First-principles data

Q: What does r2SCAN+U give for the (10-10) surface of LaCrTeO6 (P-31c) (ending in Cr (out of CrTe) over half a plane of O, half a plane of O, Te (out of CrTe) and La2O4)?
A: The Δz of surface Cr (positive away from the slab center) is -0.27 Å.